Calculated properties

Formula, Symmetry, Case, Theory, Atomic volume [Å^3/atom]
Ti-Mo-Co compound Ti₃Mo₃Co₇, No. 160, -, r2SCAN+rVV10, 12.4
WMo2Si6, C222, +0.5% biaxial strain in the (010) plane, DFT-PBEsol, 13.4
SbTaCl₈, No. 65, pressurized to 1.5 GPa, PBE+D3(BJ), 25.1
Cd₂Hg₂S₃Se, No. 156, -2% biaxial strain parallel to (101̄0), Stillinger-Weber (force field), 25.0
HfZrTiSiO8, P2, -2% biaxial strain in the (100) plane, DFT-PBEsol, 11.7
TiGeSiO₆, No. 3, -, SevenNet-l3i5 (machine-learned potential), 17.0
PtSeTe, No. 156, -, DFT (LDA), 21.4
BaCaTi₂O₆ (barium calcium titanium oxide), No. 123, -1.5% biaxial strain parallel to (001), DFT-PBEsol, 11.8